crystal	space group	system	method	total energy per atom referenced to zero strain [meV/atom]	uniaxial stress σ (positive in tension) [GPa]
Ga₃PAs₂	#156	+1.5% uniaxial deformation along [0001], cell otherwise fixed	DFT (PBEsol)	1.971	2.240